We ran rev-vdW-DF2 on Ir(cyclo[CCH2CH2CHCHCH2CH2CH])(MeCp) adsorbed on Ir(100) (remark: an adsorbate's ring lies on the surface, and has nearly left its metal) and found that its shortest bond from adsorbate Ir to surface Ir is 2.66 Å, its shortest bond from adsorbate C to surface Ir is 2.06 Å, its longest C-C bond length within the adsorbate is 1.54 Å and its longest Ir-C bond length within the adsorbate is 2.23 Å.